First-principles data

At the HSE06 hybrid DFT level, an O vacancy near the interface of amorphous SiO2 on β-Ga2O3(-201) (6.1 Å into the β-Ga2O3 from interface 1, at a site bonded to 4 Ga) (remark: one site in one model; a metastable level; not converged with the cell's size; this method missed its lab check) shows a defect transition energy (+2/+1) measured upward from the top of the β-Ga₂O₃ valence band of 3.80 eV, a transition level below conduction band of β-Ga2O3 (+2/+1) of 0.39 eV, an E_t − E_v (+2/+1), a-SiO₂ of 4.62 eV and an E_c − E(+2/+1), amorphous SiO₂ of 2.85 eV.